LiMgN (F-43m): theory against experiment

Lattice constant a. Calculations give 4.949 Å with HSE06, 5.009 Å with PBE, 4.965 Å with PBEsol and 4.955 Å with r2SCAN. Experiment gives 4.995 Å (MgAgAs type).